According to r2SCAN+rVV10, cubic Sc3ZrO [Pm-3m] (spin-restricted) has a density of 4.39 g/cm³, a cohesive energy of 5.48 eV/atom and a states at Fermi level of 1.296 per eV per atom.
According to r2SCAN meta-GGA, Ti4Nb3Al9 [P4/mmm] has a density of 4.57 g/cm³, an energy above competing phases of 47 meV/atom, a cohesive energy of 4.80 eV/atom and a states at Fermi level of 0.60 per eV per atom.